First-principles data

Q: What does optB88-vdW//rev-vdW-DF2 give for the reaction CH2C(CH2)OH* → CH2C(CH)OH* + H* on Ir(111) (remark: the same calculation in rev-vdW-DF2 missed its lab check)?
A: The activation energy from the adsorbed reactant is 0.72 eV.

Task: estimate the RPBE//rev-vdW-DF2 result for the reaction TiCpNCl2* → TiNCl2* + (Cp)* on N/Ti-terminated TiN(100) (remark: this method puts whole depositions too far uphill).
Answer: reaction energy E$_{rxn}$, non-interacting separate adsorbates 0.55 eV

Q: What does rev-vdW-DF2 on r²SCAN+rVV10 geometries give for the reaction Si-O + HCl → Si-Cl + H-O of one molecule with one Si-O bond in amorphous SiO$_{2}$ with one OH group per six Si atoms (Si$_{36}$O$_{75}$H$_{6}$ model) (at a typical Si–O–Si linkage of 172°, breaking bond 1.59 Å, target Si bonded to 4 O, leaving O to 2 Si) (remark: not checked against measurements; the glass is a bond-switching model)?
A: The energy of the molecular precursor state relative to the gas-phase molecule plus the empty glass is 0.16 eV.

Task: estimate the HSE06 on r²SCAN geometries (VASP) result for S_P at the (111) intrinsic stacking fault in GaP in F-43m (charge state +1) (remark: not checked against measurements; uncertain by about 0.005 eV from the potential step across the fault).
Answer: dopant segregation energy at the site closest to the fault plane, taken from the side of the polar fault with the lower dopant energy, negative values meaning segregation is favored -0.011 eV

Q: What does HSE06 give for an O vacancy with added F near the interface of amorphous Al2O3 on β-Ga2O3(-201) (a-Al$_{2}$O$_{3}$ side of interface 1, d = 1.1 Å) (remark: one site in one model; a lower structure may be missing; not checked against measurements)?
A: The passivation reaction energy (negative if exothermic) exchanging atoms with F2 molecules (Fermi level at mid-gap of β-Ga2O3) is -4.67 eV and the passivation reaction energy (negative if exothermic) from HF, releasing 1/2 H2 (Fermi level at mid-gap of β-Ga2O3) is -1.76 eV.

Task: estimate the CCSD(T)//ωB97X-D3(BJ) result for the reaction ScCl$_{2}$(g) + e⁻ → ScCl(g) + Cl⁻(g) (remark: not checked against measurements; a ground state's spin is unsure).
Answer: thermochemical onset at 0 K 1.30 eV

Q: What does ωB97M-V//ωB97X-D3(BJ) give for gaseous TaO2⁺ (cation of: tantalum dioxide)?
A: The ground-state 2S + 1 value is 1.

Q: What does r²SCAN+rVV10 give for 3-atom Cu cluster on the clean buckled-dimer Ge(100)-p(2×2) surface (no chemical reaction with the support) (remark: this method missed its lab check; may include a change of the surface itself; an atom lies within the surface)?
A: The energy of the heaped or upright form less the flat-lying form is -0.20 eV.

Q: What does B2GP-PLYP-D3(BJ)//ωB97X-D3(BJ) give for the gas-phase dissociative ionization e⁻ + MoO2(OiPr) → MoO2⁺ + OiPr + 2 e⁻ (remark: not checked against measurements; spin-contaminated)?
A: The thermochemical onset at 0 K is 13.31 eV.

Task: estimate the r²SCAN+rVV10 result for BH3 adsorbed on amorphous SiO2 with 4.1 OH per nm² (coverage 0.69 per nm², intact) (remark: one small patch, and a learned potential made the glass; the surface is metastable, as it has a lower form; at best metastable, as a reacted form is lower in r2SCAN+rVV10).
Answer: net atoms-in-molecules (Bader) charge on the adsorbate -0.03 e and vacuum level shift upon adsorption 0.52 eV

Q: What does RPBE give for pseudomorphic V on Ni(100) (remark: the same calculation in r2SCAN+rVV10 missed its lab check on wetting)?
A: The ΔE per atom for adding monolayer 1 from unstrained bulk metal (< 0 for wetting) is 0.17 eV, the incremental formation energy per atom of layer 2 vs. unstrained bulk metal is -0.20 eV, the incremental formation energy per atom of layer 3 vs. unstrained bulk metal is 0.16 eV, the formation energy of the first monolayer per unit area, from the bulk metal and the bare substrate is 0.43 J/m², the adsorption energy per atom of the first monolayer, free-atom reference (positive = exothermic) is 4.66 eV and the energy per atom to bury the first monolayer beneath the top substrate layer is -0.65 eV.

Task: estimate the rev-vdW-DF2 result for the reaction CH3CH(CH2)NCHCNC* → CH3C(CH2)NCHCNC* + H* on Ni-terminated δ-Ni2Si(100) (axes b < a < c) (remark: not checked against measurements).
Answer: reaction energy E$_{rxn}$, non-interacting separate adsorbates -0.17 eV

Task: estimate the r2SCAN result for a Ga atom (bonded to 4 O; 1.69 Å from the defect) at an O vacancy (charge +2; the missing O was bonded to 1 In and 2 Ga; nearest metals Ga at 1.7 Å, Ga at 1.8 Å, In at 2.1 Å, Ga at 3.0 Å and Ga at 3.2 Å) in amorphous In-Ga mixed oxide with a molar In-to-Ga ratio of 1:1 (remark: not checked against measurements; a learned potential made the glass; without the cell's charged background, about 0.2 eV higher per unit of positive charge; with the core hole its sign may differ).
Answer: Ga 1s binding energy shift in the initial-state approximation, relative to the Ga mean in the pristine film -0.22 eV and Ga 1s binding energy shift in the initial-state approximation, relative to the same atom without the defect -0.23 eV

Task: estimate the r2SCAN result for an In atom (bonded to 5 O at 2.05 to 2.22 Å) (the lower in coupling of 2 such) in amorphous InGaZnO4 of low density (5.53 g/cm³) (defect-free, quenched sample 1) (remark: such values missed their lab check, which had only other elements; a learned potential made the glass).
Answer: ¹¹⁵In C_Q -203 MHz and electric-field-gradient (EFG) asymmetry η 0.76

Task: estimate the B2GP-PLYP-D3(BJ)//ωB97X-D3(BJ) result for the gas-phase dissociative ionization e⁻ + GaMe(OH2) → GaMe + H2O⁺ + 2 e⁻ (remark: not checked against measurements).
Answer: thermochemical onset at 0 K 12.68 eV

Q: What does HSE06-D3(BJ)//r²SCAN+rVV10 give for the reaction RuO4 → RuO4* (in which the surface's Si-N bond parts) at a full inhibitor layer of acetic acid (bound by AcOH + NH2* → C2H3O2* + NH3; 4.3 per nm²) on non-crystalline Si$_{3}$N$_{4}$ with 4.3 surface NH$_{2}$ and 4.3 surface NH per square nanometer (in-plane cell area 1.16 nm²) (remark: not checked against measurements; from a constrained structure, not a true saddle; its edge-sharing tetrahedra may be unusually reactive; its electronic state is in doubt; one patch of a glass that a learned potential made; the slab has a lower form)?
A: The TS energy relative to separated reactants is 3.09 eV, the activation barrier from the adsorbed state is 3.75 eV and the E$_{TS}$(inhibited) − E$_{TS}$(uninhibited), each at its best site is 2.54 eV.

Q: What does LAK ΔSCF on r²SCAN geometries give for an O atom (of a hydroxyl; neighbours Ga at 1.90 Å (which has 4 O), In at 2.61 Å (6 O); H at 0.984 Å; 0.98 Å from the defect) at interstitial H (charge +1; as a hydroxyl; nearest metals Ga at 2.4 Å, In at 2.6 Å, In at 2.7 Å, In at 2.8 Å and In at 3.1 Å) in a-In–Ga–Zn–O with cation ratio In:Ga:Zn = 2:1:3 (remark: a learned potential made the glass; without the cell's charged background, about 0.2 eV higher per unit of positive charge)?
A: The ΔBE(O 1s) relative to the O mean in the defect-free film is 1.59 eV.

Task: estimate the DD-PBE0 result for an O vacancy holding two H in amorphous In-Ga oxide (In:Ga = 1:2) (site mean) (remark: a learned potential made the glass; not checked against measurements).
Answer: ΔE$_{r}$ per H, empty vacancy (charge 0) + H$_{2}$(g) → filled vacancy (charge 0), Fermi level at the conduction-band minimum, negative = exothermic 0.10 eV and ΔE$_{r}$ per H, empty vacancy (charge +2) + H$_{2}$(g) → filled vacancy (charge 0), Fermi level at the conduction-band minimum, negative = exothermic -0.39 eV

Q: What does r²SCAN on HSE06 geometries give for the point defect N$_\text{O}$ in bixbyite In$_{2}$O$_{3}$ in Ia-3 (charge 0, spin 1/2, about C1 symmetry, nucleus: In with 5 O at 2.10 to 2.21 Å and 1 N at 2.48 Å, 2.48 Å from the atom with the most spin) (remark: the isotropic part lacks core polarization)?
A: The A$_{iso}$(¹¹⁵In) is -228 MHz and the ¹¹⁵In dipolar hyperfine coupling T (A∥ = A$_{iso}$ + 2T) is 14.6 MHz.

Q: What does r²SCAN+rVV10 give for a fluorinated w-ZnO(0001) slab (bridging F: 5.6 nm⁻²) with 5.5 HF nm⁻² adsorbed (1.08 nm² slab cell) (remark: a rebuilt layer, which a real surface needn't reach; the polar slab has an unscreened field)?
A: The ΔV$_{vac}$ relative to the unmodified surface, referenced to the bulk-like potential in the slab interior is -1.00 eV.

Task: estimate the r2SCAN result for a Ga atom (bonded to 4 O; 3.00 Å from the defect) at interstitial H (charge -1; as H on metal; nearest metals In at 1.7 Å, Zn at 2.3 Å, Ga at 3.0 Å, In at 3.4 Å and In at 3.4 Å) in amorphous In-Ga-Zn oxide (In:Ga:Zn = 2:1:1) (remark: not checked against measurements; a learned potential made the glass; usually not the lowest form at this charge; without the cell's charged background, about 0.2 eV higher per unit of positive charge; with the core hole its sign may differ).
Answer: Ga 1s binding energy shift in the initial-state approximation, relative to the Ga mean in the pristine film -0.17 eV and Ga 1s binding energy shift in the initial-state approximation, relative to the same atom without the defect -0.03 eV

Q: What does ωB97M-V//ωB97X-D3(BJ) give for gaseous GeH2(iBu) (name: dihydrido(isobutyl)germanium)?
A: The Ge 4p character of the excess-electron orbital in the relaxed anion is 66 %, the Ge 4s character of the excess-electron orbital in the relaxed anion is 18 %, the H 1s character of the excess-electron orbital in the relaxed anion is 7 %, the C 2p character of the excess-electron orbital in the relaxed anion is 7 % and the r$_{rms}$ of the extra electron's orbital in the relaxed anion is 1.9 angstrom.

Task: estimate the rev-vdW-DF2 result for the reaction CH3Cl* → CH3* + Cl* on Ni/Si-terminated NiSi(010) (axes b < a < c).
Answer: d$_{TS}$(C-Cl), breaking bond 2.40 angstrom, transition-state imaginary-mode wavenumber with immobile slab atoms, sign dropped 269 cm^-1, net QTAIM charge on the adsorbate in the transition state -0.47 e and E$_{ZPE}$(TS) − E$_{ZPE}$(IS) -0.12 eV

Task: estimate the B2GP-PLYP-D3(BJ)//ωB97X-D3(BJ) result for the gas-phase dissociative electron attachment e⁻ + AsH2(OtBu) → AsH2 + OtBu⁻ (remark: not checked against measurements).
Answer: thermochemical onset at 0 K 1.02 eV